Computed values

At the DFT-PBEsol level, tetragonal ordered Ta₀.₅Nb₀.₅C (space group P4/mmm) shows an electronic density of states near the Fermi level (within about 0.2 eV) of 0.329 states/eV per atom.